DFT results

DFT-PBEsol predicts that Mn4Ru8Sb3As (Pm-3m) has an energy of mixing from MnRu2Sb and MnRu2As in the Fm-3m structure of 4.610 meV/atom.